According to rev-vdW-DF2//r²SCAN+rVV10, the removal of one surface atom as GeBr3(g) on Br adsorbed on clean Ge(100)-p(2×2) with tilted dimers, 9.4 atoms/nm² (periodic surface cell, 1.28 nm² in area) (remark: not checked against measurements; a rebuilt layer, which a real surface needn't reach; an upper bound) has an energy cost of removal at the easiest site found, with any ligands abstracted from the surface of 1.65 eV.
At the ωB97X-D3(BJ) level, the gas-phase ligand-exchange reaction TiF<sub>4</sub> + SiH<sub>2</sub>Cl<sub>2</sub> → TiClF<sub>3</sub> + SiH<sub>2</sub>ClF shows a Ti–Cl internuclear separation for the new bond in the first-listed product of 2.17 angstrom, a Mayer bond order of the new Ti-Cl bond in the first product of 1.12, a Hirshfeld charge of Ti in the first product of 0.74 e, a r(Si–F) for the bond formed in the second product of 1.59 angstrom, a BO_Mayer(Si–F) of the new bond in product 2 of 1.11 and a net charge on Si in the second product from Hirshfeld population analysis of 0.44 e.
According to r2SCAN, the F_O defect in amorphous InGaZnO<sub>4</sub> with a low mass density of 5.53 g cm⁻³ (fourfold O site in the pristine host with Ga at 1.91 Å and Zn at 2.01, 2.03 and 2.19 Å, E<sub>F</sub> = E<sub>C</sub>, ½F<sub>2</sub> and ½O<sub>2</sub> as references) (remark: a learned potential made the glass; not checked against measurements; one site in one model) has an E<sub>f</sub> (q = +1) of -1.28 eV.
According to r²SCAN+rVV10, gallium-doped tetragonal Hf<sub>0.5</sub>Zr<sub>0.5</sub>O<sub>2</sub> (space group P42/nmc) with Ga on 6.25% of its cation sites and compensating vacancies on 1.56% of its O sites (epitaxially strained to the (111) plane of the polar phase at 0% biaxial strain, in its own lowest-energy orientation, single Hf<sub>15</sub>Zr<sub>15</sub>Ga<sub>2</sub>O<sub>63</sub> SQS) (remark: not checked against measurements; the tetragonal cell is distorted, and is tetragonal only on average) has a shortest lattice parameter of the pseudocubic cell of 5.056 angstrom, an intermediate pseudocubic lattice parameter of 5.067 angstrom and a longest cell edge in the pseudocubic setting of 5.192 angstrom.
According to PBE0-D3(BJ)/SMD//B3LYP-D4, the reaction in which HF cleaves the Zr–N bond of Zr(OH)<sub>3</sub>-NH<sub>2</sub>, a model fragment of an oxidised zirconium nitride surface, in an aqueous medium (3 extra explicit H2O, [etchant] = 1 M, incoming ligand coordinates to the metal first) (remark: this method missed its lab check; the change with temperature is unreliable; the metal has fewer neighbors than in many solids, so may react far more easily than its film; the metal may hold too few waters; ωB97M-V's barriers on metals are below measured ones) has a log10(k<sub>Eyring</sub>/s⁻¹) per bond at 80 °C with 1 mol/L etchant of 6.2.
At the HSE06 on r²SCAN geometries level, an O atom (bonded to 1 In and 2 Ga; 3.17 Å from the defect) at an O vacancy holding two H (charge 0; as two H on metals; the missing O was bonded to 4 In; nearest metals In at 1.9 Å, In at 2.4 Å, In at 2.6 Å, In at 3.5 Å and In at 3.6 Å) in amorphous In-Ga-Zn-O (In:Ga:Zn = 2:1:1) (remark: such values missed their lab check; a learned potential made the glass; includes a lasting rearrangement of the glass) shows a NQCC C_Q for ¹⁷O of 5.57 MHz.
At the r²SCAN ΔSCF level, a V<sub>W</sub> center in 2H-tungsten disulphide [P6<sub>3</sub>/mmc] (2H polytype, at the measured lattice, charge 0, atom: S with 2 W at 2.34 to 2.39 Å, 2.4 Å from the defect) (remark: such values missed their lab check, which had only other elements) shows an initial-state component of the sulfur 2p XPS chemical shift, referenced to the defect-free host of -0.75 eV.
At the RPBE on r²SCAN+rVV10 geometries level, single Ag atom on freestanding monolayer h-BN with a divacancy (remark: the same calculation in r2SCAN+rVV10 missed its lab check) shows a maximum binding energy over all sites, relative to the free atom (positive = bound) of 3.11 eV, a saddle-point energy for permeation relative to the free atom of -2.87 eV, a ΔE at the most stable site, relative to an adatom on the defect-free sheet of -3.33 eV and an E<sub>TS</sub> for penetration vs. adatom on the pristine sheet of -3.09 eV.